Task: estimate the rev-vdW-DF2 result for the reaction HCl* → Cl* + H* on Si-terminated PtSi(011) (axes b < a < c) precovered with 6.3 Cl per nm² (periodic surface cell of 1.58 square nanometres) (remark: the surface itself rearranges).
Answer: chlorine-hydrogen distance in the activated complex (bond being broken) 1.74 Å, modulus of the imaginary harmonic frequency of the transition structure on a rigid slab 409 1/cm, net adsorbate charge at the transition state from Bader analysis -0.21 e and E_ZPE(TS) − E_ZPE(IS) -0.07 eV